Computed values

1. [HfF4(H2O)4]⁰(aq), eight-coordinate dodecahedral, singlet spin state: B3LYP-D4/C-PCM with no outer waters bond length from Hf to F 2.017 Å, shortest bond length from Hf to water 2.382 Å, longest bond length from Hf to water 2.407 Å